First-principles data

With HSE06, we obtain for Sn3Se2Te (Cmc21, #36) (remark: doubtful: it includes the strain energy of another functional's geometry) an enthalpy of formation of -0.29 eV atom⁻¹.
Calculations on intermetallic TiAg6Al (Pmm2, #25) with vdW-DF-C09 yield an enthalpy of formation of 0.00 eV atom⁻¹.
With PBEsol+DMFT, we obtain for MnOsSi2 (manganese osmium silicide) (P21, #4) (pressure: 6 GPa) a largest persistent d-electron local moment in the paramagnet of 0.614 μ_B, a max. instantaneous d moment of 1.919 μ_B and a QP mass enhancement of 1.537.
With r2SCAN, we obtain for KRb3Li4Te4 (potassium rubidium lithium telluride) (Pmm2, #25) an atomic volume of 32.0 Å3/atom.
With r2SCAN, we obtain for ThMn2Si2 (thorium manganese silicide) (I4/mmm, #139) (parallel magnetic moments) a D(E) averaged from about 0.4 eV below to about 0.4 eV above EF of 0.555 states/eV per atom, a DOS spin polarization near EF of -11.69 % and a highest spin moment of any atom of 2.398 μ_B. Experimentally, ThMn2Si2 (tetragonal, I4/mmm) has an ordered moment of 1.75 μB (for Mn).
With PBEsol, we obtain for BaPtO3 (barium platinum oxide) (P63/mmc, #194) an average electron effective mass of 0.88 m0.
With r2SCAN, we obtain for CaLaMn4As4 (calcium lanthanum manganese arsenide) (P4/mmm, #123) a mass density of 5.767 g cm⁻³, an average nearest-neighbor distance of 2.678 Å, a cell length a of 4.045 Å, a c lattice constant of 12.29 Å and a mean distance between the manganese site and the 4 closest atoms of 2.538 Å.
Calculations on Ge7Si (P-4m2, #115) (ε_biax = -2.4% in the (001) plane) with r2SCAN yield an atomic volume of 21.7 Å3/atom.
With r2SCAN, we obtain for Ga4AlSb5 (gallium aluminum antimonide) (Cm, #8) (ε_biax = -1.6% in the (11-20) plane) an atomic volume of 28.3 Å3/atom.
With r2SCAN, we obtain for In2GaP2As (Immm, #71) (pressure: 20 GPa) (remark: doubtful) an optical constant k at λ = 589 nm of 0.843.
Calculations on In2Al6Sb5As3 (P3m1, #156) (ε_biax = -0.5% in the (0001) plane) with TASK yield a median optical transition energy of 4.905 eV.
Calculations on In4Ga2Se5S (P3m1, #156) (pressure: 6 GPa) with GLLB-SC yield an average electron effective mass of 0.12 m0.
With r2SCAN+rVV10, we obtain for Hf2TaWS8 (hafnium tantalum tungsten sulfide) (P3m1, #156) an enthalpy of formation of -1.37 eV atom⁻¹.
With r2SCAN, we obtain for La2Pd2AlInGa4 (Pmm2, #25) an atomic volume of 20.8 Å3/atom.
With PET-OMat-S (machine-learned potential), we obtain for In4P2NSb (Pmm2, #25) a G_Hill of 27.43 GPa, an E_VRH of 70.84 GPa, a Poisson's ratio (Hill) of 0.291, a Vickers hardness (empirical model) of 4.143 GPa, a polycrystalline longitudinal sound velocity of 4.158 km s⁻¹ and an aggregate shear-wave velocity VS of 2.258 km s⁻¹.
Calculations on Cu4PtAl5 (P4/mmm) with r2SCAN yield a D(E) averaged from about 0.2 eV below to about 0.2 eV above EF of 0.231 states/eV per atom.